HSE gives a Lu substitutional on Y (LuY) in Y3Pt2Au3 (P31m) (substituted fraction x = 1/9) a near-Fermi-level density of states (DOS, window half-width ≈ 0.4 eV) of 0.462 states/eV per atom.
HSE gives an As substitutional on Si (AsSi) (next to 3 Co and 1 Ni) in TaCoNiSi3 (R3m) (substituted fraction x = 1/12) a near-Fermi-level density of states (DOS, window half-width ≈ 0.4 eV) of 0.267 states/eV per atom.
optB86b-vdW predicts that a W substitutional on Nb (WNb) in NbAu2 (P6/mmm) (substituted fraction x = 1/9) has a near-Fermi-level density of states (DOS, window half-width ≈ 0.4 eV) of 0.465 states/eV per atom.
HSE gives a neutral Y-on-Ru antisite in YRuPdSi2 (I-4m2) (25-atom cell) a near-Fermi-level density of states (DOS, window half-width ≈ 0.4 eV) of 0.269 states/eV per atom.
BEEF-vdW predicts that Zr3Ti3Au2 (Pmm2) has a near-Fermi-level density of states (DOS, window half-width ≈ 0.4 eV) of 1.151 states/eV per atom.
r²SCAN predicts that SnSi3 (P3m1) has a near-Fermi-level density of states (DOS, window half-width ≈ 0.4 eV) of 0.069 states/eV per atom.
r²SCAN predicts that V2TiMoS8 (Pmm2) has a near-Fermi-level density of states (DOS, window half-width ≈ 0.4 eV) of 0.373 states/eV per atom, a spin polarization ratio near the Fermi energy of 21.30 % and a highest spin moment of any atom of 0.884 μ_B.
HSE predicts that a neutral vacant Ge site (VGe) in Pd3Ge (I4/mcm) (32-atom supercell) has a near-Fermi-level density of states (DOS, window half-width ≈ 0.4 eV) of 0.353 states/eV per atom.
r2SCAN-L predicts that a neutral vacant Zr site (VZr) in Zr3CoPtNiAl3 (P3) (27-atom supercell) has a near-Fermi-level density of states (DOS, window half-width ≈ 0.4 eV) of 0.608 states/eV per atom.
MS-PBEl gives neutral antisite Cu on the Al sublattice (CuAl) in IrCuAl2 (Fm-3m) (32-atom supercell) a near-Fermi-level density of states (DOS, window half-width ≈ 0.4 eV) of 0.355 states/eV per atom.
r²SCAN gives a Ta substitutional on vanadium (Ta_{V}) (site 2 of 2) in NbV4B6 (Cmmm) (substituted fraction x = 1/16) a near-Fermi-level density of states (DOS, window half-width ≈ 0.4 eV) of 0.335 states/eV per atom.
r2SCAN+D3(BJ)-ATM+SOC predicts that a neutral C vacancy (next to 6 Ti) in Ti2W2C3 (R3m) (28-atom cell) (remark: doubtful: the average over energy may be far from the value at the Fermi level itself, and can even change the other way) has a near-Fermi-level density of states (DOS, window half-width ≈ 0.4 eV) of 0.449 states/eV per atom.